- Pca2₁ HfO2 with 9.38% Mg on cation sites, compensated by vacancies on 4.69% of O sites, mechanically free, single Hf29Mg3O61 SQS, monodomain, long axis as 1, polarization as 3, sign of P taken from the fluorite reference: r²SCAN (remark: not checked against measurements; uncertain, as one strain is very soft; functionals disagree widely) d33 -1.5 pm/V
- gadolinium- and titanium-doped Pca2_1 ZrO2 with the two dopants on 6.25% and 3.12% of the cation sites respectively and 1.56% of the O sites vacant for charge compensation, mechanically free, single Zr29Gd2TiO63 SQS, monodomain, long axis as 1, polarization as 3, sign of P taken from the fluorite reference: HSE (remark: not checked against measurements; uncertain, as one strain is very soft) d33 -3.0 pm/V, d31 -10.5 pm/V, d32 -4.0 pm/V, d15 -6.4 pm/V, d24 8.2 pm/V
- Al0.67Sc0.33N (wurtzite), Mg content 2.08% and Hf content 2.08% of cation sites, stress-free, Al30Sc16HfMgN48 SQS supercell, one configuration, monodomain: GGA-PBEsol (remark: the same calculation in r2SCAN+rVV10 missed its lab check) d33 34.8 pm/V, d31 -12.3 pm/V, d15 -2.4 pm/V, substrate-clamped piezoelectric response d33,f along c 16.12 pm/V
- polar orthorhombic (Pca21) HfO2 with Mg on 3.12% of the cation sites and compensating vacancies on 1.56% of the O sites, stress-free, one quasi-random Hf31MgO63 cell, single domain, axis 1 the long one and 3 along the polarization as counted from fluorite: LDA (remark: not checked against measurements) d33 -2.2 pm/V, d31 -1.2 pm/V, d32 -2.0 pm/V, d15 -1.7 pm/V, d24 7.7 pm/V, substrate-clamped piezoelectric response d33,f along c -3.32 pm/V
- wurtzite ZnO with aluminum substituted on 8.33% of cation sites and a compensating cation-vacancy concentration of 4.17% of cation sites, stress-free, Zn42Al4O48 SQS supercell, one configuration, monodomain: LDA (remark: the same calculation in r2SCAN+rVV10 missed its lab check) d33 12.3 pm/V, d31 -6.0 pm/V, d15 -13.4 pm/V, substrate-clamped piezoelectric response d33,f along c 6.17 pm/V
- Ti-doped polar orthorhombic HfO2 (Pca2₁) with Ti on 12.5% of cation sites, mechanically free, single Hf28Ti4O64 SQS, monodomain, long axis as 1, polarization as 3, sign of P taken from the fluorite reference: LDA (remark: not checked against measurements; functionals disagree widely) d33 -2.3 pm/V, substrate-clamped piezoelectric response d33,f along c -3.99 pm/V
- wurtzite AlN doped with B (16.7% of all cation sites), with the dopants filling adjacent c-planes in sequence, single-domain configuration, supercell of Al40B8N48, σij = 0 for all components: r2SCAN+rVV10 (remark: this method missed its lab check) d33 5.1 pm/V, d31 -2.0 pm/V, d15 -2.7 pm/V, substrate-clamped piezoelectric response d33,f along c 3.99 pm/V
- wurtzite Zn0.67Mg0.33O with yttrium substituted on 8.33% of cation sites and a compensating cation-vacancy concentration of 4.17% of cation sites, stress-free, Zn26Mg16Y4O48 SQS supercell, one configuration, monodomain: HSE (remark: the same calculation in r2SCAN+rVV10 missed its lab check) d33 18.3 pm/V, d31 -8.6 pm/V, d15 -12.3 pm/V, substrate-clamped piezoelectric response d33,f along c 8.50 pm/V
- Sc/Ta co-substituted Pca2₁ Hf0.5Zr0.5O2 (Sc on 3.12% of cation sites, Ta on 3.12% of cation sites), mechanically free, single Hf15Zr15ScTaO64 SQS, monodomain, long axis as 1, polarization as 3, sign of P taken from the fluorite reference: r2SCAN+rVV10 (remark: not checked against measurements) d33 -2.3 pm/V, d31 -2.8 pm/V, d32 -2.3 pm/V, d15 -2.8 pm/V, d24 7.3 pm/V, substrate-clamped piezoelectric response d33,f along c -3.88 pm/V
- La/Ta co-substituted Pca2₁ Hf0.5Zr0.5O2 (La on 3.12% of cation sites, Ta on 3.12% of cation sites), mechanically free, single Hf15Zr15LaTaO64 SQS, monodomain, long axis as 1, polarization as 3, sign of P taken from the fluorite reference: GGA-PBEsol (remark: not checked against measurements) d33 -2.6 pm/V, d31 -3.3 pm/V, d32 -2.1 pm/V, d15 -3.1 pm/V, d24 9.0 pm/V, substrate-clamped piezoelectric response d33,f along c -4.31 pm/V
- wurtzite Al0.67Sc0.33N alloyed with Ti at 2.08% of the metal sites and C at 2.08% of the non-metal sites, stress-free, Al31Sc16TiCN47 SQS supercell, one configuration, monodomain: GGA-PBEsol (remark: the same calculation in r2SCAN+rVV10 missed its lab check) d33 33.5 pm/V, d31 -11.8 pm/V, d15 -2.3 pm/V, substrate-clamped piezoelectric response d33,f along c 15.84 pm/V
- GaN (wurtzite), Zn content 16.7% and Ta content 8.33% of cation sites, stress-free, Ga36Zn8Ta4N48 SQS supercell, one configuration, monodomain: HSE (remark: the same calculation in r2SCAN+rVV10 missed its lab check) d33 3.4 pm/V, d31 -1.5 pm/V, d15 -2.6 pm/V, substrate-clamped piezoelectric response d33,f along c 2.51 pm/V
- wurtzite AlN with Mg on 37.5% of the cation sites and W on 12.5% of the cation sites, stress-free, one quasi-random Al24Mg18W6N48 cell, single domain: HSE (remark: the same calculation in r2SCAN+rVV10 missed its lab check) d33 23.6 pm/V, d31 -7.0 pm/V, d15 -2.8 pm/V, substrate-clamped piezoelectric response d33,f along c 14.84 pm/V
- Y/Ta co-substituted Pca2₁ ZrO2 (Y on 6.25% of cation sites, Ta on 6.25% of cation sites), mechanically free, single Zr28Y2Ta2O64 SQS, monodomain, long axis as 1, polarization as 3, sign of P taken from the fluorite reference: GGA-PBEsol (remark: not checked against measurements) d33 -2.6 pm/V, d31 -2.6 pm/V, d32 -2.8 pm/V, d15 -3.0 pm/V, d24 10.0 pm/V, substrate-clamped piezoelectric response d33,f along c -4.43 pm/V
- AlN (wurtzite), Zn content 4.17% and Zr content 4.17% of cation sites, stress-free, Al44Zn2Zr2N48 SQS supercell, one configuration, monodomain: LDA (remark: the same calculation in r2SCAN+rVV10 missed its lab check) d33 7.5 pm/V, d31 -3.1 pm/V, d15 -3.4 pm/V, substrate-clamped piezoelectric response d33,f along c 5.34 pm/V
- HfO2:Zr in the polar orthorhombic phase at 50% cation substitution, the dopants filling adjacent (010) cation planes in turn, σ = 0, Hf16Zr16O64 simulation cell, monodomain, direction 1 = longest axis, direction 3 = +P defined from the fluorite structure: r2SCAN+rVV10 (remark: not checked against measurements) d33 -2.4 pm/V, d31 -2.4 pm/V, d32 -2.4 pm/V, d15 -2.5 pm/V, d24 7.3 pm/V, substrate-clamped piezoelectric response d33,f along c -3.91 pm/V